Simulation summary

unpassivated (0001) face of hexagonal La<sub>2</sub>O<sub>3</sub>, ordered monolayer of the alcohol C10H5F17O (R-OH → RO* + H*, R = 1H,1H,2H,2H-perfluorodecyl, H* on a surface anion), 3.74 molecules/nm², 2 per cell; rev-vdW-DF2 (remark: this kind of calculation missed its lab check; includes a rearrangement of the surface); monolayer thickness (from the uncoated surface's top atom to the molecules', not counting H): 13.4 Å
clean Pt(111), ordered monolayer of the carboxylic acid C7HF5O2 (R-COOH → RCOO* + ½ H2, R = pentafluorophenyl), 4.28 molecules/nm², 2 per cell; rev-vdW-DF2 (remark: this kind of calculation missed its lab check); monolayer thickness (from the uncoated surface's top atom to the molecules', not counting H): 8.4 Å
clean TiN(100), ordered monolayer of the alkyne C8H6 (R-C≡CH → RCC* + ½ H2, R = phenyl), 4.48 molecules/nm², 2 per cell; rev-vdW-DF2 (remark: this kind of calculation missed its lab check); monolayer thickness (from the uncoated surface's top atom to the molecules', not counting H): 6.9 Å
bare Ir(111), ordered monolayer of the phosphonic acid C7H9O3P (R-PO(OH)2 → RPO3H* + ½ H2, R = benzyl), 3.93 molecules per nm², 2 per cell; rev-vdW-DF2 (remark: this kind of calculation missed its lab check); monolayer thickness (from the uncoated surface's top atom to the molecules', not counting H): 7.3 Å
clean Al(111), ordered monolayer of the carboxylic acid C3H6O2 (R-COOH → RCOO* + ½ H2, R = ethyl), 3.63 molecules/nm², 1 per cell; rev-vdW-DF2 (remark: this kind of calculation missed its lab check); monolayer thickness (from the uncoated surface's top atom to the molecules', not counting H): 4.8 Å
uncovered (110) surface of TiO<sub>2</sub> with the rutile structure, ordered monolayer of the thiol C11H22S (R-SH → RS* + H*, R = undec-10-enyl, H* on a surface anion), 3.49 molecules/nm², 2 per cell; rev-vdW-DF2 (remark: this kind of calculation missed its lab check; sensitive to the slab's thickness; protons moved, so the layer isn't quite the equation's product); monolayer thickness (from the uncoated surface's top atom to the molecules', not counting H): 10.5 Å
clean β-Ga<sub>2</sub>O<sub>3</sub> (010) surface, ordered monolayer of the sulfonic acid C8H18O3S (R-SO3H → RSO3* + H*, R = octyl, H* on a surface anion), 4.37 molecules/nm², 3 per cell; rev-vdW-DF2 (remark: this kind of calculation missed its lab check); monolayer thickness (from the uncoated surface's top atom to the molecules', not counting H): 10.8 Å
clean RuAl(110), ordered monolayer of the alcohol C8H18O (R-OH → RO* + ½ H2, R = octyl), 3.19 molecules/nm², 2 per cell; rev-vdW-DF2 (remark: this kind of calculation missed its lab check; r2SCAN+rVV10's magnetism here may be an artefact); monolayer thickness (from the uncoated surface's top atom to the molecules', not counting H): 7.5 Å
clean W(110), ordered monolayer of the thiol C11H25NS (R-SH → RS* + ½ H2, R = 11-aminoundecyl), 4.72 molecules/nm², 1 per cell; rev-vdW-DF2 (remark: this kind of calculation missed its lab check); monolayer thickness (from the uncoated surface's top atom to the molecules', not counting H): 14.6 Å
clean Ni(111), ordered monolayer of the thiol C12H23F3S (R-SH → RS* + ½ H2, R = 12,12,12-trifluorododecyl), 3.21 molecules/nm², 1 per cell; rev-vdW-DF2 (remark: this kind of calculation missed its lab check); monolayer thickness (from the uncoated surface's top atom to the molecules', not counting H): 11.7 Å
bare rutile GeO2(110), ordered monolayer of the sulfonic acid C6H6O3S (R-SO3H → RSO3* + H*, R = phenyl, H* on a surface anion), 3.74 molecules per nm², 2 per cell; rev-vdW-DF2 (remark: this kind of calculation missed its lab check; sensitive to the slab's thickness); monolayer thickness (from the uncoated surface's top atom to the molecules', not counting H): 5.4 Å
clean NiAl(110), ordered monolayer of the carboxylic acid C12H25NO2 (R-COOH → RCOO* + ½ H2, R = 11-aminoundecyl), 4.33 molecules/nm², 1 per cell; rev-vdW-DF2 (remark: this kind of calculation missed its lab check); monolayer thickness (from the uncoated surface's top atom to the molecules', not counting H): 14.0 Å
clean AlN(10-10), ordered monolayer of the carboxylic acid C12H25NO2 (R-COOH → RCOO* + H*, R = 11-aminoundecyl, H* on a surface anion), 3.24 molecules/nm², 1 per cell; rev-vdW-DF2 (remark: this kind of calculation missed its lab check); monolayer thickness (from the uncoated surface's top atom to the molecules', not counting H): 11.1 Å
clean Ag(111), ordered monolayer of the thiol C11H22S (R-SH → RS* + ½ H2, R = undec-10-enyl), 4.63 molecules/nm², 1 per cell; rev-vdW-DF2 (remark: this kind of calculation missed its lab check; without the metal adatoms that real thiolates bind); monolayer thickness (from the uncoated surface's top atom to the molecules', not counting H): 13.0 Å
bare tetragonal SrTiO3(001), TiO2-ended, ordered monolayer of the phosphonic acid C6H7O3P (R-PO(OH)2 → RPO3H* + H*, R = phenyl, H* on a surface anion), 3.3 molecules/nm², 1 per cell; rev-vdW-DF2 (remark: this kind of calculation missed its lab check); monolayer thickness (from the uncoated surface's top atom to the molecules', not counting H): 6.7 Å
bare CoSi2(111), ending in a Si-Co-Si trilayer, ordered monolayer of the carboxylic acid C19H38O2 (R-COOH → RCOO* + ½ H2, R = octadecyl), 3.28 molecules/nm², 2 per cell; rev-vdW-DF2 (remark: this kind of calculation missed its lab check); monolayer thickness (from the uncoated surface's top atom to the molecules', not counting H): 15.6 Å